{"formula": "V_O near the a-HfO₂/a-InGaZn₄O₇ interface", "case": "1.8 Å into the amorphous InGaZn4O7 from interface 1, total charge +2, reaction: H in the O vacancy + H on a nearby anion → the vacancy + H2", "xc": "r²SCAN + harmonic transition-state theory", "remark": "one path at one site in one model; only H's modes are counted, with one too many at the saddle; no tunnelling; not checked against measurements", "deuterium kinetic isotope effect (kH/kD) for the backward reaction at 125 °C": 1.4, "deuterium kinetic isotope effect (kH/kD) for the backward reaction at 400 °C": 1.3}
{"formula": "delta-Pd₂Al₃", "case": "crystal structure from r2SCAN", "xc": "PBEsol + Boltzmann transport with a constant mean free path", "remark": "the same calculation in r2SCAN missed its lab check", "apparent carrier concentration from the magnitude of the mean Hall coefficient at 295 K [×10²² cm⁻³]": 2.82, "Hall mobility per nm of mean free path at 295 K [cm²/Vs]": 1.56}
{"formula": "AlHCl₂ adsorbed on the (100) facet of RuAl with Al as the terminating layer", "xc": "RPBE//rev-vdW-DF2", "remark": "the same calculation in rev-vdW-DF2 missed its lab check", "adsorption energy (negative values indicate binding) [eV]": -1.84, "formation energy relative to Al(s), HCl(g) and H₂(g) [eV]": -3.46}
{"formula": "uncovered (110) face of molybdenum", "case": "Hf atom (in C6H18HfN3; bonded to 3 N, and to 2 Mo of the surface) of the adsorbed product of the step Hf(NMe2)4 → Hf(NMe2)3* + NMe2*, θ = 0.89 nm⁻²", "xc": "PBEsol ΔSCF on r²SCAN+rVV10 geometries", "remark": "its lab check passed, but had no case like this; its calibration, in a metal, may not carry over; the product may have lower forms; less sure for a transition metal in a compound", "Hf 4f7/2 XPS peak position on a Fermi-referenced binding-energy scale calibrated with one measured line [eV]": 14.77}
{"formula": "SiO₂ (amorphous, dried, strained exposed Si, 1.4 free OH/nm²)", "case": "reaction SiHCl3 → SiCl3* + H*, slab cell with a surface area of 1.45 nm²", "xc": "ωB97M-V//r²SCAN+rVV10", "remark": "not checked against measurements; one patch of a glass that a learned potential made; the slab has a lower form", "reaction energy to the adsorbed products, relative to the separated reactants [eV]": -1.68}
{"formula": "Ru (elemental ruthenium)", "sg": "P6₃/mmc", "case": "unsupported (101̄0) film with a thickness of 0.47 nm, made, 4 atomic layers thick, outermost Ru layer on each side 0.78 Å from the subsurface layer before relaxation", "xc": "PBEsol on rescaled r²SCAN geometries", "remark": "this method missed its lab check on elements' work functions", "workfunction ϕ [eV]": 5.00}
{"formula": "monoclinic P21/c Hf₀.₅Zr₀.₅O₂ with 6.25% cation-site Gd doping and 1.56% of O sites vacant for charge compensation", "case": "epitaxial constraint: polar phase (001), biaxial strain -1%, orientation of lowest energy for this phase, 1 SQS, Hf₁₅Zr₁₅Gd₂O₆₃", "xc": "r²SCAN", "remark": "not checked against measurements", "smallest pseudocubic lattice constant [Å]": 5.020, "length of the middle pseudocubic axis [Å]": 5.231, "maximum pseudocubic lattice parameter [Å]": 5.373}
{"formula": "exchange reaction MoOF₄(g) + SiH(CH₃)₃(g) → MoH(O)F₃(g) + SiF(CH₃)₃(g)", "xc": "r²SCAN-D4//ωB97X-D3(BJ)", "remark": "not checked against measurements; part of the path wasn't followed, so the barrier may be higher", "singlet TS enthalpy relative to isolated reactants (T = 298 K) [kJ/mol]": 56.6}
{"formula": "HfZrO4", "sg": "Pc", "case": "vacancy of Zr, polar orthorhombic phase, Hf and Zr in alternate (001) planes, charge -1, spin 1/2, about C1 symmetry, nucleus: Hf with 7 O at 2.02 to 2.39 Å, 2.39 Å from the atom with the most spin", "xc": "r²SCAN on HSE06 geometries", "remark": "the state is in doubt", "Voronoi spin population of the atom [electrons]": -0.001}
{"formula": "single Ne atom on free-standing single-layer 1H-MoS₂ with a monovacancy in the upper S plane", "case": "at the saddle point for passage through the sheet", "xc": "r²SCAN+rVV10", "sheet distortion energy ΔE_dist [eV]": 2.88, "total magnetic moment [μB]": 0.00, "size of the largest atomic moment that opposes the main one (in its PAW sphere) [μB]": 0.63, "size of the largest atomic moment (in its PAW sphere) [μB]": 0.63}
{"formula": "Si (elemental silicon)", "case": "In–vacancy defect pair (In_Si–V_Si), charge 0, spin 1/2, about C2h symmetry, nucleus: In with 6 Si at 2.85 to 2.87 Å, part of the defect, 2.85 Å from the atom with the most spin", "xc": "DD-PBE0 on HSE06 geometries", "remark": "sensitive to the k-mesh", "Voronoi spin population of the atom [electrons]": 0.001}
{"formula": "the transition state of the gas-phase protolysis SiH2Cl2 + HI → SiHCl2I + H2", "case": "singlet path", "xc": "ωB97X-D3(BJ)", "forming H-H bond distance [Å]": 0.91, "Mayer bond order (MBO) of the H–H bond being formed": 0.44}